Calculated properties

PBEsol on r2SCAN geometries gives gold at the carbon position in Ti2CN [I41/amd] (alloy with ordered site occupancies) (remark: not checked against measurements) a dissolution energy of Au with bulk Au and diamond as reference states of 5.72 eV.
TASK on r2SCAN geometries predicts that SnO2 (P42/mnm) with V on 4.17% of the Sn sites (1.1×10²¹ cm⁻³) (periodic array of neutral dopants, at the undoped r2SCAN lattice, no spin-orbit coupling) (remark: not checked against measurements) has a calculated average energy above EV of the second-lowest majority-spin defect band in the gap of 2.38 eV, a calculated onset of the second-lowest majority-spin impurity band in the band gap above the VBM of 2.30 eV, a calculated upper edge of the second-lowest majority-spin in-gap impurity band relative to the VBM of 2.45 eV, a filled fraction of the second-lowest in-gap impurity band (majority spin) of 0.0 %, a percentage of the second-lowest majority-spin gap impurity band residing on the V atom of 83 % and a projection of the second-lowest majority-spin in-gap impurity band onto the atoms adjacent to V of 13 %.
r2SCAN+rVV10//rev-vdW-DF2 gives the sublimation 1/2 In2(C12H26N2O2)2(Me)2(s) → InC13H29N2O2(g) (C12H26N2O2 has SMILES CN(C)CCN(CC(C)(C)[O-])CC(C)(C)[O-]) (P21/c molecular solid, 2 f.u. in each primitive cell, hypothetical packing borrowed from the analogous aluminum compound) (remark: the same calculation in rev-vdW-DF2 missed its lab check on differences between like compounds) a vibrationless sublimation energy Δ_subE at 0 K of 163.1 kJ mol⁻¹ and a ΔH_sub(298 K) estimated as ΔE_static − 2RT of 158.1 kJ mol⁻¹.
r2SCAN on HSE06 geometries gives Al on B's site next to C on B's site in h-BN [P63/mmc] (at the measured lattice, charge 0, spin 1/2, about C1 symmetry, nucleus: B with 3 N at 1.43 to 1.44 Å, 2.47 Å from the atom with the most spin) (remark: in a test radical the isotropic part was over 25% off the all-electron value) an isotropic ¹¹B hyperfine coupling constant of 4.37 MHz and a ¹¹B anisotropic hyperfine constant b (A∥ = a + 2b) of 1.96 MHz.
LAK on r2SCAN geometries predicts that an O atom (bonded to 1 Ga and 2 Zn; 2.60 Å from the defect) at interstitial H (charge -1; as a hydroxyl; nearest metals Zn at 2.2 Å, Zn at 2.5 Å, Ga at 2.7 Å, Ga at 2.8 Å and Ga at 3.0 Å) in amorphous Ga-Zn mixed oxide with a molar Ga-to-Zn ratio of 1:1 (remark: such values missed their lab check; a learned potential made the glass; metals trap two of the electrons) has a C_Q(¹⁷O) of 3.89 MHz.
DFT-r2SCAN predicts that an O atom (bonded to 4 In at 2.12 to 2.24 Å) in amorphous In-Ga mixed oxide with a molar In-to-Ga ratio of 3:1 (defect-free, melt-quenched sample 6) (remark: such values missed their lab check; a learned potential made the glass; the sign means little, as η is near 1) has a C_Q(¹⁷O) of -1.40 MHz and an asymmetry parameter η of the electric field gradient tensor of 0.98.
LAK on r2SCAN geometries predicts that an O atom (neighbours Ga at 1.86 Å (which has 4 O), Ga at 1.89 Å (3 O), Zn at 1.91 Å (4 O); 3.02 Å from the defect) at an O vacancy holding one H (charge 0; as H on metal; the missing O was bonded to 1 In, 1 Ga and 1 Zn; nearest metals In at 2.0 Å, Zn at 2.2 Å, Ga at 2.4 Å, Zn at 3.1 Å and Zn at 3.2 Å) in amorphous phase of In-Ga-Zn-O with 1:1:2 cation stoichiometry (remark: not checked against measurements; a learned potential made the glass; it may ionize in a larger cell; this form is never the stable one in HSE06) has an isotropic component of the ¹⁷O hyperfine tensor of -53.7 MHz, a principal ¹⁷O hyperfine coupling constant of smallest magnitude of -46.8 MHz, a principal ¹⁷O HFCC (middle in magnitude) of -47.0 MHz and a principal ¹⁷O HFCC (largest in magnitude) of -67.5 MHz.
r2SCAN+rVV10 predicts that S_O near the interface of monolayer MoS2 capped with amorphous HfO2 (3-coordinated site (all Hf) in amorphous HfO2, 1.2 Å away from interface 1) (remark: one site in one model; shallow levels aren't counted; includes a wider rearrangement of the stack; a charge that is stable in HSE06 wasn't tried in r2SCAN) has a lowest-energy charge state when the Fermi level lies at the monolayer MoS2 valence-band edge of 2 e and a net charge of the most stable defect state when the Fermi level is aligned with the CBM of the MoS2 monolayer of 0.00 e.
r2SCAN+rVV10 predicts that the band of the symmetric C-H stretch of CH3 bonded to Al (the lower in wavenumber of 2 such; one mode per cell) at the reacting site before the step AlMe2* → AlMe* + Me* (earlier: AlMe3 monomer dissociates at its bond to Me) on bare amorphous InGaZnO4 (1.2 nm² cell) (remark: not checked against measurements; one small patch, and a learned potential made the glass) has a surface-normal component of the infrared intensity per cell of 4.4 km/mol.
transition-state theory on r2SCAN+rVV10 gives the etch step CH2F2(g) → CH2F (on 1 O) + F (on 1 Ge) (CH2F2 breaking its C-F bond) on bare rutile GeO2(110) (1.07 nm² cell) (remark: not checked against measurements; sensitive to the slab's thickness) a decadic logarithm of the barrier-crossing frequency per vacant site in s⁻¹ from the gas at 1 Torr and 250 °C of -3.4, a decadic logarithm of the barrier-crossing frequency per vacant site in s⁻¹ from the gas at 1 Torr and 600 °C of -1.4, a common logarithm of the rate coefficient in s⁻¹ for crossing the barrier from the adsorbed state at 25 °C of -8.5, a common logarithm of the rate coefficient in s⁻¹ for crossing the barrier from the adsorbed state at 250 °C of 0.5 and a common logarithm of the rate coefficient in s⁻¹ for crossing the barrier from the adsorbed state at 600 °C of 5.3.
rev-vdW-DF2 predicts that the reaction Ti(cyclo[CCHCHCHCH])(CH3)2(Cp)* → Ti(CH3)2(Cp)* + cyclo[CCHCHCHCH]* on Si/Ti-terminated C54-TiSi2(131) (axes a < b < c) (remark: this method missed its lab check; an adsorbate's ring lies on the surface, and has nearly left its metal) has a transition-state energy relative to the adsorbed reactant of 0.96 eV.
optB88-vdW//rev-vdW-DF2 gives breakdown of SiH3CH3 already adsorbed on platinum (111) into CH3* and SiH3* (remark: the same calculation in rev-vdW-DF2 missed its lab check; it probably has a faster way to split; only an estimate, as no saddle converged; a reactant or product has no intact minimum) an energy of the activated complex relative to the reactant in the gas phase of -0.25 eV.
DFT-HSE06 gives F on N's site next to a vacancy of Ga in wurtzite GaN [P63mc] (in its lowest form at each charge) (remark: not checked against measurements) a ΔV_rel (q = -1, EF = EV) of 4.8 Å3, a relaxation volume of the defect with charge -1, electron chemical potential at the CBM of -1.3 Å3, a ∂E^f/∂ε_biax, (001) plane, tensile ε > 0, q = -1, EF = VBM of -82 meV/%, a strain sensitivity of the defect formation energy under [100] uniaxial tensile stress, signed minimum over orientations (q = -1, Fermi level at VBM) of -29 meV/% and a maximum strain derivative of the defect formation energy over orientations, uniaxial tension along [100], charge state -1, Fermi level at the VBM of -27 meV/%.
RPBE gives Ge at the Σ13 symmetric tilt grain boundary of fcc Cu with boundary plane (320) and tilt axis [001] (one impurity atom per 0.69 nm²) (remark: only its sign in r2SCAN was checked against measurements) a ΔW_sep per solute atom (Rice-Wang), as-cleaved solute site, negative for embrittlement of -0.46 eV.
LDA on r2SCAN+rVV10 geometries predicts that free-standing wz-AlN(0001) (bulk space group P6_3mc, thickness of 7 cation layers) (2×2 supercell, 3 × (OH⁻ on the +P face, H⁺ on the −P face), 1 Y_Al per 33 Å² cell in the middle layers) (remark: not checked against measurements) has a solution energy (taking up rock-salt YN and giving off wurtzite AlN) of 2.358 eV per Y.
a mean-field microkinetic model on optB88-vdW//rev-vdW-DF2 (worse than guessing on published processes) gives RhSi growth on the Si-terminated (011) surface of MnP-type RhSi (lattice parameters b < a < c) by thermal ALD with RhCl3 first and Si3H8 second (doses: 10 Pa for 2 s then 100 Pa for 10 s, with 5 s purges) (remark: this model missed its lab check; growth from the precursor alone may be false; some by-products' volatility is assumed; saturation is unsure, as dense layers rebuild the surface; unlimited, CVD-like growth from an endless supply of gas; the deposit may be partly another silicide or the metal) a net Rh deposition per ALD cycle at 300 °C of 700 atoms/nm² and a net Si deposition per ALD cycle at 300 °C of 940 atoms/nm².